When Sc2ZrCo in Cmcm is calculated with r²SCAN, the incompressibility is 78 GPa.

We ran HSE06 on Mg2HgTe3 in P3m1 and found that its calculated band-gap energy is 1.4 eV.

We ran r²SCAN on Ba2Ir2O7 in Imm2 and found that its theoretical density is 8.42 g/cm³, its E_compound − E_competing phases is 219 meV atom⁻¹, its cohesion energy is 5.00 eV/atom and its N(EF) is 0.56 per eV per atom.

We ran r²SCAN on UNi2 in P63/mmc and found that its elastic shear modulus is 59 GPa and its elastic modulus (E) is 156 GPa.

We ran RPA, on RPBE's structures on a Zr2V3Si4(100) slab in P21/c and found that its RPA adsorption energy of CO is -1.40 eV.

We ran r2SCAN+rVV10 on VMoSe2S2 in P-6m2 and found that its theoretical density is 5.33 g/cm³, its E_compound − E_competing phases is 39 meV atom⁻¹, its cohesion energy is 4.64 eV/atom and its N(EF) is 0.21 per eV per atom.

We ran r²SCAN on a KDyZnO3(010) slab in Cmcm and found that its surface energy σ is 0.3 J/m².

We ran an optimally tuned hybrid with spin-orbit coupling on VO(AsO4) in P21/c and found that its calculated band-gap energy is 4.7 eV.

We ran r2SCAN, against HSE06's band edges on Ta_Mo in ordered W0.5Mo0.5O3 in Amm2 and found that its donor level below the CBM is 1.65 eV, its acceptor transition level relative to the valence band maximum is 1.08 eV and its energy separation between the deepest defect level and the nearest band edge is 1.08 eV.

When the (102) surface of CuBe3S4 in I-42m is calculated with r²SCAN, the r2SCAN molecular adsorption energy of H2O is -1.25 eV.

We ran B3LYP on ordered Cd0.0625Zn0.9375O in Cm and found that its magnetic moment is 0.0 μ_B/atom.

We ran r2SCAN+rVV10 on a chalcopyrite CdSiAs2(110) slab and found that its VBM depth below vacuum is 5.5 eV.